DFT results

Q: What does rev-vdW-DF2//r2SCAN+rVV10 give for H2 adsorbed on TiN(111) with 1 ML of O in the next N positions and H on 1/3 of the O, holding the O-WF$_{5}$* left by O-H* + WF$_{6}$ → O-WF$_{5}$* + HF (A = 0.93 nm² per cell) (remark: not checked against measurements)?
A: The molecular adsorption energy (negative if bound) is -0.10 eV.

Task: estimate the transition-state theory on ωB97M-V//r2SCAN+rVV10 result for the reaction O-H* + Ru(tmm)(CO)3 → O-Ru(CO)3(tmm·H)* (Ru(tmm)(CO)3 = tricarbonyl(trimethylenemethane)ruthenium) at a full inhibitor layer of phenol (bound by phenol + OH* → C6H5O* + H2O; 4.1 per nm²), less one molecule per cell, on amorphous SiO2 with 4.1 OH per nm² (1.45 nm² cell, gas at 10 Pa) (remark: not checked against measurements; from a constrained structure, not a true saddle; one patch of a glass that a learned potential made; the product can fall back, so it assumes a further step that takes 1 s; the slab has a lower form; with estimated vibrations).
Answer: base-10 logarithm of the per-site net rate in s⁻¹ at 150 °C, assuming no competing reactions -26.5, base-10 logarithm of the per-site net rate in s⁻¹ at 250 °C, assuming no competing reactions -24.2 and base-10 logarithm of the per-site net rate in s⁻¹ at 350 °C, assuming no competing reactions -22.6

Task: estimate the transition-state theory on rev-vdW-DF2//r2SCAN+rVV10 result for the reaction C3H7O* + H2O → iPrOH + OH* at a full inhibitor layer of isopropanol (bound by iPrOH → C3H7O* + ½ H2; 4.0 per nm²) on clean (110) surface of tungsten (1.48 nm² surface unit cell, gas-phase pressure of 10 Pa) (remark: r2SCAN+rVV10 missed its lab check on layers' densities and losses; the top comes before the co-reactant splits).
Answer: base-10 logarithm of the reverse rate coefficient in s⁻¹ at 250 °C 11.2 and log10 of the reaction probability per impingement at T = 250 °C -4.3

Q: What does transition-state theory on r2SCAN+rVV10 give for the reaction [C6H17N2Si]* + CoCp2 → C5H5* + [C6H17N2Si]Co(C5H5)* (CoCp2 = bis(cyclopentadienyl)cobalt) at a full inhibitor layer of bis(dimethylamino)dimethylsilane (bound by SiMe2(NMe2)2 → SiC6H17N2* + ½ H2; 1.9 per nm²) on clean (0001) surface of ruthenium (1.57 nm² surface unit cell, gas-phase pressure of 10 Pa) (remark: not checked against measurements; from a constrained structure, not a true saddle; the final products' energy is unknown; with estimated vibrations)?
A: The base-10 logarithm of the per-site net rate in s⁻¹ at 150 °C, assuming no competing reactions is -19.2, the base-10 logarithm of the per-site net rate in s⁻¹ at 250 °C, assuming no competing reactions is -15.7 and the base-10 logarithm of the per-site net rate in s⁻¹ at 350 °C, assuming no competing reactions is -13.3.